First-principles data

Cs2 K2 S1 Se1 [P4mm] | AK13 (remark: doubtful) | hole effective mass (harmonic mean over directions): 5.542 mₑ
TiSi3C4 [Pmm2] | GFN1-xTB (tight binding) (remark: doubtful) | hole effective mass (harmonic mean over directions): 2.528 mₑ
Br1 C4 I1 K2 N4 [C2/m] | r2SCAN (remark: doubtful) | hole effective mass (harmonic mean over directions): 1.887 mₑ
Ba1 F1 Na1 Te1 [P4/nmm] | LDA (remark: doubtful) | hole effective mass (harmonic mean over directions): 0.690 mₑ
LiGaSe2 (lithium gallium diselenide) [P-4m2] | PBEsol (remark: doubtful) | hole effective mass (harmonic mean over directions): 0.438 mₑ
Cl3 In2 Na1 [Immm] | PBEsol (remark: doubtful) | hole effective mass (harmonic mean over directions): 0.642 mₑ
Ga4 S1 Se1 Te2 [R3m] | LDA | hole effective mass (harmonic mean over directions): 0.149 mₑ
ordered Ga0.5Al0.5N [P3m1] | PBEsol | hole effective mass (harmonic mean over directions): 0.685 mₑ
Se1 Te5 Zn6 [P-4m2] | r2SCAN | hole effective mass (harmonic mean over directions): 0.254 mₑ
Al1 Cu1 In1 Li1 S3 Te1 [P1] | vdW-DF2 (remark: doubtful) | hole effective mass (harmonic mean over directions): 0.595 mₑ
Cl1 Cs2 I3 Mg1 [Immm] | r2SCAN+D4 (remark: doubtful) | hole effective mass (harmonic mean over directions): 4.196 mₑ
ordered In0.2Ga0.8N [I-4] | r2SCAN | hole effective mass (harmonic mean over directions): 0.327 mₑ
Zn2AsBr [I-42d] | r2SCAN | hole effective mass (harmonic mean over directions): 0.729 mₑ
B4 In1 N5 [Imm2] | PBEsol | hole effective mass (harmonic mean over directions): 1.011 mₑ | Voigt–Reuss–Hill shear modulus: 215.6 GPa | Young's modulus (Voigt–Reuss–Hill average): 522.5 GPa | Poisson's ratio (Voigt–Reuss–Hill average): 0.212 | longitudinal wave velocity of the polycrystalline aggregate: 10.66 km/s
MgMoO4 (magnesium molybdate) [P2_1/c] | r2SCAN (remark: doubtful) | hole effective mass (harmonic mean over directions): 3.700 mₑ
Tl2Li3I5 [C2/m] | LDA (remark: doubtful: this method may have relaxed the cell to another structure than the given one) | hole effective mass (harmonic mean over directions): 0.510 mₑ | Voigt–Reuss–Hill shear modulus: 11.17 GPa | Young's modulus (Voigt–Reuss–Hill average): 29.34 GPa | highest zone-center phonon frequency of the computed cell: 337.9 cm-1